Computed values

formula & space group & system & theory & remark & surface energy relative to the bulk and H2 molecules [J/m²] \\
\hline
(0001) 4H-Ge surface & - & d$_{slab}$ = 6.6 Å, hydrogen termination & LDA & doubtful: it includes the strain energy of another functional's geometry & 0.220 \\
(11-20) ordered Si$_{0.5}$Ge$_{0.5}$ surface & P-3m1 & d$_{slab}$ = 4.0 Å, hydrogen termination & PBEsol & doubtful: it includes the strain energy of another functional's geometry & 0.244 \\
(110) beta-SiC surface & - & d$_{slab}$ = 9.2 Å, hydrogen termination & WC & doubtful: it includes the strain energy of another functional's geometry & -0.088 \\